Simulation summary

| formula | case | method | remark | ionization energy I at the face with positive polarization charge [eV] | ionization potential (IP) of the negative polar face [eV] | electron affinity of the positive polar surface [eV] | E_ea (negatively polarised face) [eV] | calculated band gap (counting any surface states) [eV] |
|---|---|---|---|---|---|---|---|---|
| free-standing (001) slab of polar orthorhombic (Pca21) HfO2 with 6 cation layers | spontaneous polarization along c, positive termination takes up 1 OH⁻ and negative termination 1 H⁺, both per 26 Å² | one-shot HSE06 on r2SCAN+rVV10 orbitals and geometries | not checked against measurements; sensitive to the arrangement of H; the k-mesh can miss a band edge | 7.28 | 7.18 | 2.14 | 2.04 | 5.14 |
| a free-standing (001) film of 8 cation layers cut from polar orthorhombic (Pca21) Hf0.5Zr0.5O2 | polar axis c, Hf and Zr in alternate planes, in-plane lattice relaxed, with areas as cut, bare, faces named by its polarization as cut | HSE06 on r2SCAN+rVV10 geometries | not checked against measurements; the film left that phase as it relaxed, and what it became depends on the search; the k-mesh can miss a band edge | 9.03 | 9.02 | 3.12 | 3.11 | 5.91 |